Calculated properties

| formula | space group | case | method | mean transverse strain [%] |
|---|---|---|---|---|
| beryllium monoxide | P4₂/mnm | +2% uniaxial deformation along [110] | HSE06 | -0.355 |
| elemental sulfur | P3₂21 | -0.75% uniaxial deformation along [0001] | HSE06+D3 | 0.126 |
| ZnCd₂Se₃ | P3m1 | -2% uniaxial deformation along [0001] | HSE06 | 0.608 |
| CuPN₂ | I-42d | +0.75% uniaxial deformation along [110] | r²SCAN | -0.195 |
| Zr3N2 | R-3m | +1.2% uniaxial strain along [1-100] | r²SCAN | -0.265 |
| TiPtS₂Se₂ | P3m1 | -1% uniaxial deformation along [1-100] | r²SCAN+D3(BJ) | 0.321 |
| IrO2 | P42/mnm | -1% uniaxial strain along [110] | r²SCAN | 0.170 |
| ScAuAg | I4mm | +2% uniaxial deformation along [110] | r²SCAN | -0.374 |
| In₃AlPAs₃ | R3m | +1.5% uniaxial deformation along [1-100] | HSE06 | -0.384 |
| Ge2S3 | R-3 | +1% uniaxial strain along [0001] | r²SCAN+rVV10 | -0.119 |
| Sc2InGaN4 | P3m1 | +0.8% uniaxial strain along [0001] | r²SCAN | -0.266 |
| ZrAuAl | P6₃/mmc | -3% uniaxial deformation along [11-20] | r²SCAN | 1.140 |
| Sc₂In₂S | R-3m | -1.5% uniaxial deformation along [11-20] | r²SCAN | 0.375 |
| B₄N₂PAs | R3m | -1.5% uniaxial deformation along [0001] | HSE06 | 0.223 |
| Hf₄IrAu | P4/mmm | +3% uniaxial deformation along [001] | r²SCAN | -1.082 |
| Cu₂InAlS₄ | I-42m | -1.5% uniaxial deformation along [001] | HSE06 | 0.538 |